Computed values

monoclinic HfO₂ (P2₁/c, no. 14), missing O atom (v_O), q = +2, 3-fold coordinated O site, host O–Hf bond lengths 2.04–2.14 Å by r2SCAN => Bader partial charge q on one oxygen atom lying 2.1 Å from the defect center -1.37 e, average Bader charge of 3 Hf atoms 2.3 Å from the defect center 2.61 e, Bader partial charge q on one oxygen atom lying 2.4 Å from the defect center -1.31 e, Bader partial charge q on one oxygen atom lying 2.5 Å from the defect center -1.31 e, average Bader charge of 3 O atoms 2.7 Å from the defect center -1.31 e, average Bader charge of 2 O atoms 2.9 Å from the defect center -1.35 e
HfZrO4 (Pc), W on Hf's site, net spin 2 μB at charge 0 and 3 μB at charge -1 by HSE06 (remark: such values missed their lab check) => structural relaxation energy of the q = 0 state from the atomic positions of the q = -1 state 1.39 eV, Huang–Rhys S of the final charge state 0 after a vertical transition at the geometry of charge state -1 44, effective phonon energy at charge 0, 0/-1 configuration coordinate 27 meV, effective phonon energy at charge -1, 0/-1 configuration coordinate 21 meV
anatase TiO2 with 2 Ga for Ti and 2 Ta for Ti in 8 formula units, lowest arrangement found, stress-free, space group C2/m, the ideal anatase cell's axes a ≤ b, single domain at 0 K and fixed strain by r²SCAN+rVV10 with PBEsol's Born charges and ε∞ (remark: this method missed its lab check) => a-axis relative permittivity between −1 and +1 MV/cm 36.2, dielectric polarisation induced along a by a 1 MV cm⁻¹ field 3.12 μC cm⁻², energy-storage density W at E = 1 MV/cm (E ∥ a) 1.55 J/cm³
solid Hf(C4H9Se)2(C5H5)2 (C4H9Se has SMILES CC(C)(C)[Se-]), molecular crystal, space group P41212, 4 formula units per primitive cell, hypothetical packing copied from the Zr analogue by r²SCAN-D4//rev-vdW-DF2 (remark: the same calculation in rev-vdW-DF2 missed its lab check on differences between like compounds; melting and decomposition are ignored; this method overstates metal-organics' vapor pressures, on average over tenfold) => decadic logarithm of the saturation pressure p_sat in Pa at 25 °C -2.9, decadic logarithm of the saturation pressure p_sat in Pa at 150 °C 3.1, decadic logarithm of the saturation pressure p_sat in Pa at 200 °C 4.5, decadic logarithm of the saturation pressure p_sat in Pa at 250 °C 5.7, T_sub at a vapor pressure of 1 Torr 397 K